N_O defect near the interface between amorphous Al₂O₃ and the amorphous InGa₃Zn₂O₈ beneath it (distance to interface 1 = 2.5 Å, in a-InGa₃Zn₂O₈, nearest neighbors 2 × Ga, 2 × Zn) was studied in HISS (remark: one site in one model; includes a wider rearrangement of the stack; not converged with the cell's size; an unsure charge correction; the same calculation in HSE06 missed its lab check), where its ε(+5/-1) − E_VBM, a-InGa₃Zn₂O₈ equals 2.72 eV.
Within r2SCAN, extra O atom at an interstitial site near the amorphous HfO₂/amorphous InGa₃Zn₂O₈ interface (0.4 Å into the amorphous InGa3Zn2O8 from interface 2, bonded to 1 Ga + 1 Hf + 1 O at charge 0, bonded to 1 Ga + 2 Hf + 1 Zn at charge -2) (remark: one site in one model; a metastable level in HSE06; the glass itself may hold the carrier; the same calculation in HSE06 missed its lab check) is found to have an ε(0/-1) − E_VBM, a-InGa₃Zn₂O₈ of 1.12 eV and an ε(-1/-2) − E_VBM, a-InGa₃Zn₂O₈ of 0.76 eV.